With LDA, we obtain for MgMn6Sn5Ge in P6mm (remark: doubtful: it includes the strain energy of another functional's geometry) an energy of mixing from MgMn6Sn6 and MgMn6Ge6 in the P6/mmm structure of 46.06 meV/atom.